Calculated properties

Calculations on the aqueous [Co(OH)2(H2O)4]⁺ ion (octahedrally coordinated, singlet spin state) with B3LYP-D4/C-PCM with no outer waters yield a maximum harmonic vibrational wavenumber of 3793 cm-1.

With harmonic transition-state theory on RPBE//rev-vdW-DF2, we obtain for the reaction MoO(acac)2* → Mo(acac)2* + O* on Mo(110) (acac: acetylacetonate) a log10 of the forward rate constant in s⁻¹ at 200 °C of 4.5, a log10 of the forward rate constant in s⁻¹ at 300 °C of 6.0, a log10 of the forward rate constant in s⁻¹ at 400 °C of 7.1 and a log10 of the reverse rate constant in s⁻¹ at 300 °C, per site at unit coverages of -1.1.

With RPBE on rescaled r2SCAN geometries, we obtain for a free-standing (100) slab, 0.72 nm thick, of nickel monoaluminide (NiAl) in Pm-3m, cubic (5 atomic layers, Al-terminated on both sides, ordered F adlayer of 6.1 atoms/nm² on the top surface, T = 300 K, transport along [011]) (remark: not checked against measurements) a ballistic Landauer conductance per unit width at μ − EF = -0.2 eV of 8.94 G₀/nm, a ballistic Landauer conductance per unit width at μ − EF = -0.1 eV of 8.50 G₀/nm, a ballistic Landauer conductance per unit width at μ − EF = +0.1 eV of 8.65 G₀/nm and a ballistic Landauer conductance per unit width at μ − EF = +0.2 eV of 9.27 G₀/nm.

With PBE0-D3(BJ)//ωB97X-D3(BJ), we obtain for the gas-phase DI process e⁻ + AlH(AsH3) → 2e⁻ + AlH⁺ + AsH3 (remark: not checked against measurements; the neutral has a lower form) a minimum energy thermochemically required for the reaction at 0 K of 8.41 eV.

With transition-state theory on optB88-vdW//r2SCAN+rVV10, we obtain for the reaction MoCl5 → MoCl4* + Cl* at a full inhibitor layer of acetylacetone (enol) (bound by Hacac → C5H7O2* + ½ H2; 2.7 per nm²), less one molecule per cell, on clean W(110) surface (surface cell area 1.48 nm², p = 10 Pa) (remark: not checked against measurements; from a constrained structure, not a true saddle; other bonds change too; with estimated vibrations) an Ea(from adsorbed state, 400 °C) in the Arrhenius rate law of 0.40 eV, a log k (base 10, k in s⁻¹) for the surface reaction from the adsorbed state at 400 °C of 10.2 and a log10 of the site-normalized forward reaction rate in s⁻¹ at 400 °C, treating the reaction as irreversible of 4.1.

Calculations on the gas-phase dissociation RhMeCl → RhCl + CH3 with CCSD(T)//ωB97X-D3(BJ) (remark: not checked against measurements) yield a bond dissociation energy at 0 K of 2.21 eV.

Calculations on the reaction SiMe3(OMe) → C4H11OSi* + H* (by C-H scission; SiMe3(OMe) = methoxytrimethylsilane) on clean Ru(0001) surface (1.01 nm² supercell) with r2SCAN+rVV10 (remark: this method missed its lab check on barriers) yield an activation energy from the adsorbed state of 0.38 eV and an apparent activation energy relative to the separated reactants of -0.67 eV.

Calculations on an isolated pair of neutral Ge and Pt atoms (lowest electronic state found, relative to the separate atoms) with scalar-relativistic r2SCAN (remark: not checked against measurements; lacks spin-orbit coupling, which matters here) yield an interatomic potential energy U(r) at r = 1.6 Å of 5.443 eV, an interatomic potential energy U(r) at r = 1.8 Å of -2.199 eV and an interatomic potential energy U(r) at r = 2 Å of -4.730 eV.

Calculations on Ca on Al's site in alpha-Al2O3 in R-3c (charge -1, no free-carrier scattering, 1e20 defects/cm³) with PBEsol (partly with r2SCAN force constants) + T-matrix and Boltzmann transport (remark: the same calculation in r2SCAN missed its lab check on dopants that give free carriers; the defect's scattering is probably a little low) yield a mean defect-induced phonon scattering rate at 2 THz of 0.56 ns⁻¹, a mean defect-induced phonon scattering rate at 3 THz of 3.6 ns⁻¹, a mean defect-induced phonon scattering rate at 4 THz of 22 ns⁻¹, a mean defect-induced phonon scattering rate at 6 THz of 140 ns⁻¹, a mean defect-induced phonon scattering rate at 8 THz of 110 ns⁻¹ and a mean defect-induced phonon scattering rate at 12 THz of 150 ns⁻¹.

With HSE06, we obtain for Al on Hf's site in monoclinic HfO2 in P21/c (net spin 1 μB at charge 0 and 0 μB at charge -1) (remark: the same atoms are lower as another defect; from an extrapolated curve; such values missed their lab check) a Franck–Condon relaxation energy in charge state 0 after a vertical transition from charge state -1 of 1.08 eV and a Huang–Rhys factor for lattice relaxation after the charge-state change -1 → 0, evaluated in charge state 0 of 32.

Calculations on the transition state for diffusion of F into the Cu(111) surface (2.0 F atoms/nm², between its most stable site on the surface and that up to 2.15 Å deep) with rev-vdW-DF2 yield a largest atomic displacement in the host lattice of 1.26 Å and a host strain energy E_strain of 1.55 eV.

With r2SCAN+rVV10, we obtain for a 3-atom Ta cluster on α-cristobalite SiO2(101) with 4.9 single silanols per nm² (remark: this method missed its lab check; reactions weren't searched for, so a lower one may exist) an energy difference E(surface bonds broken) − E(lowest intact form) of -4.99 eV.

With PBEsol, we obtain for P42/nmc tetragonal ZrO2 containing 9.38% scandium and 9.38% vanadium on the metal sites (fully relaxed, single Zr26Sc3V3O64 SQS) (remark: not checked against measurements) a pseudocubic lattice parameter, shortest axis of 5.039 Å, a pseudocubic lattice parameter bpc, with apc ≤ bpc ≤ cpc of 5.082 Å and a largest of the three pseudocubic cell lengths of 5.184 Å.

Calculations on Ba-substituted perovskite SrTiO3 (1 Ba on Sr sites per 4 formula units) ((001) film at -2% biaxial strain, space group Cmm2) with r2SCAN+rVV10 (remark: not checked against measurements; for one orientation of the dopants; its symmetry isn't settled) yield an energy cost of straining the stress-free cell of 45.7 meV per formula unit and an average biaxial stress (+ tensile, − compressive) of -6.6 GPa.

With RPBE//rev-vdW-DF2, we obtain for the fragmentation of adsorbed CH3CCHC(CH3)O into CH3CCH and CH3CO adspecies on Si-terminated CoSi2(111) a reaction barrier measured from the adsorbed reactant of 0.67 eV.

Calculations on a V(Si)-Sn(Si) pair in elemental silicon (Si) (charge +1, spin 1/2, about C2h symmetry, nucleus: Si with 4 Si at 2.36 to 2.39 Å, 3.92 Å from the atom with the most spin, mean of 2 alike) with HSE06 (remark: sensitive to the k-mesh; the isotropic part lacks core polarization) yield a smallest-magnitude principal value of the ²⁹Si hyperfine tensor of -6.63 MHz, a ²⁹Si principal hyperfine coupling constant (intermediate in magnitude) of -6.77 MHz and a largest-magnitude principal value of the ²⁹Si hyperfine tensor of -12.9 MHz.

Calculations on Pca2₁ Hf0.5Zr0.5O2 ((001) epitaxial film, -1% biaxial strain, alloy modeled by one Hf16Zr16O64 SQS, polarization reversal of 32 formula units along the lowest path found without constraints) with HSE06 on r2SCAN+rVV10 geometries yield a calculated energy gap (at the transition state) of 5.82 eV.

Calculations on a V(P)-V(Ga) pair in gallium(III) phosphide (GaP) (charge +2, spin 1, about Cs symmetry, nucleus: P with 4 Ga at 2.36 to 2.37 Å, 7.63 Å from the atom with the most spin, mean of 2 alike) with PBEsol on HSE06 geometries (remark: the isotropic part lacks core polarization; in a test radical the isotropic part was over 25% off the all-electron value) yield an isotropic hfcc a(³¹P) of 14.1 MHz and an axial hyperfine parameter b of phosphorus-31 (with A∥ = a + 2b) of 6.90 MHz.

Calculations on Ta(NH3)Cl4* → Ta(NH3)Cl3* + Cl* on the N-terminated ε-TaN(10-11) surface with harmonic transition-state theory on r2SCAN+rVV10//rev-vdW-DF2 (remark: the same calculation in rev-vdW-DF2 missed its lab check on barriers; the saddle is mainly another motion than the bond's breaking) yield a log10 of the forward rate constant in s⁻¹ at 200 °C of 11.9, a log10 of the forward rate constant in s⁻¹ at 300 °C of 12.1, a log10 of the forward rate constant in s⁻¹ at 400 °C of 12.2 and a log10 of the reverse rate constant in s⁻¹ at 300 °C, per site at unit coverages of 1.0.

With transition-state theory on r2SCAN-D4//PBE0-D3(BJ), we obtain for the gas-phase reaction GaCl2(NHMe) → GaHCl2 + HN=CH2 (remark: not checked against measurements) a log10 of the high-pressure-limit unimolecular rate constant k∞ in s⁻¹ at 200 °C of -6.4, a log10 of the high-pressure-limit unimolecular rate constant k∞ in s⁻¹ at 300 °C of -3.0 and a log10 of the high-pressure-limit unimolecular rate constant k∞ in s⁻¹ at 400 °C of -0.6.

Calculations on the gas-phase dissociation NiCl2(AsH3) → NiCl2 + AsH3 with r2SCAN-D4//ωB97X-D3(BJ) (remark: not checked against measurements) yield a bond dissociation energy at 0 K of 0.67 eV.

With a mean-field microkinetic model on r2SCAN+rVV10//rev-vdW-DF2 (worse than guessing on published processes), we obtain for three-step thermal ALD of IrSi (IrF6/Si2Cl6/H2) on the Si termination of IrSi(011) (axis convention b < a < c) (doses: 10 Pa for 2 s then 100 Pa for 10 s then 100 Pa for 10 s, with 5 s purges) (remark: this model missed its lab check; saturation is unsure, as dense layers rebuild the surface; no growth of IrSi; that may be false, as this functional puts deposition too far uphill; not yet steady) a net growth per cycle (GPC) of Ir at 100 °C of 0.00 atoms/nm² and a net growth per cycle (GPC) of Si at 100 °C of -0.042 atoms/nm².

Calculations on RuCp2 adsorbed on Ru/Si-terminated CsCl-type RuSi(110) with detailed balance with unit sticking on rev-vdW-DF2 (remark: this method missed its lab check on binding energies) yield a log10(kd/s⁻¹) for desorption at 200 °C of 10.4, a log10(kd/s⁻¹) for desorption at 300 °C of 11.3 and a log10(kd/s⁻¹) for desorption at 400 °C of 11.9.

Calculations on the recoil ejection of As from the surface of bare GaAs(110) (kick along the outward normal to the As atom, which has 3 As-Ga bonds to the surface and is outermost, 1.35 nm² cell at 0 K, one trajectory after a recoil of 7.916 eV) with r2SCAN molecular dynamics yield a height gained by the arsenic atom after 13.18 fs of 0.58 Å, a height gained by the arsenic atom after 24.25 fs of 1.03 Å, a height gained by the arsenic atom after 39.73 fs of 1.56 Å, a height gained by the arsenic atom after 58.73 fs of 2.07 Å, a height gained by the arsenic atom after 81.86 fs of 2.56 Å and a height gained by the arsenic atom after 109.38 fs of 3.01 Å.